compound, space group, system, functional, remark, result
monoclinic HfO2, P21/c, "Sn on Hf's site next to interstitial O, charge -1, spin 1/2, about C1 symmetry, nucleus: O with 3 Hf at 2.04 to 2.10 Å, 4.45 Å from the atom with the most spin", DFT-HSE06, this charge is never the stable one, isotropic ¹⁷O HFCC -4.88 MHz; anisotropic ¹⁷O hyperfine coupling constant b (A∥ = a + 2b) -2.94 MHz; ¹⁷O nuclear quadrupole coupling e²Qq/h -0.84 MHz; electric field gradient asymmetry parameter 0.84; spin-up minus spin-down electron count in the atom's Voronoi cell 0.016 electrons; site-projected net spin of s character (PAW sphere) 0.001 electrons
m-zirconium oxide, -, "(Nb_Zr + F_O) complex, charge 0, spin 1, on the O site with 3 Zr at a mean 2.09 Å, about C1 symmetry, nucleus: O with 3 Zr at 2.14 to 2.27 Å and 1 Nb at 2.28 Å, 2.28 Å from the atom with the most spin", DD-PBE0 on HSE06 geometries, -, isotropic ¹⁷O HFCC 0.55 MHz; anisotropic ¹⁷O hyperfine coupling constant b (A∥ = a + 2b) 1.32 MHz; ¹⁷O nuclear quadrupole coupling e²Qq/h -0.46 MHz; spin-up minus spin-down electron count in the atom's Voronoi cell 0.044 electrons
alpha-Al2O3, R-3c, "Pd on Al's site, charge -2, spin 1/2, about C1 symmetry, nucleus: O with 3 Al at 1.75 to 1.87 Å and 1 Pd at 2.13 Å, 2.13 Å from the atom with the most spin", PBEsol on HSE06 geometries, -, isotropic ¹⁷O HFCC -6.65 MHz; anisotropic ¹⁷O hyperfine coupling constant b (A∥ = a + 2b) -3.94 MHz; ¹⁷O nuclear quadrupole coupling e²Qq/h 1.90 MHz; spin-up minus spin-down electron count in the atom's Voronoi cell 0.020 electrons